{"compound": "zinc-blende GaP", "system": "Ta_Ga center, spin magnetic moments of 2 and 1 μB in charge states 0 and -1, respectively", "method": "HISS", "remark": "the spin is unsure; one charge would lose its carrier to a band; such values missed their lab check", "vertical photoionization energy for electron emission from charge state -1 [eV]": 0.08, "vertical luminescence energy for valence-band hole capture, initial defect charge -1 [eV]": 2.46}
{"compound": "MoC", "space_group": "P-6m2", "system": "Ga diffusion by exchange with a vacancy, substituting for C, as a complex with a vacant C site", "method": "PBEsol on r2SCAN geometries", "remark": "not checked against measurements", "binding energy of the solute–vacancy pair (positive values mean binding) [eV]": 0.32}